First-principles data

1. short-circuited TiN(111)/Al₀.₆₇Sc₀.₃₃N(0001)/TiN(111) capacitor with a wurtzite film and Ti-terminated electrodes, 8 cation planes thick, ordered alloy with zigzag chains of the rarer cation, rock-salt TiN strained to fit the film, abrupt single-domain model, with Ta in place of the metal of the electrode's first plane at its top interface, polarized away from the top interface, at the interface that the polarization points toward: r²SCAN+rVV10 (remark: not checked against measurements; the electrode is strained by up to 5.6%; an electrode reconstructed) areal density of contacts from the film's Sc to the electrode's Ti 25.3 per nm², shortest length of contacts from the film's Sc to the electrode's Ti 2.79 Å, mean length of contacts from the film's Sc to the electrode's Ti 3.66 Å, areal density of contacts from the film's Al to the electrode's Ti 21.7 per nm², shortest length of contacts from the film's Al to the electrode's Ti 2.96 Å, mean length of contacts from the film's Al to the electrode's Ti 2.99 Å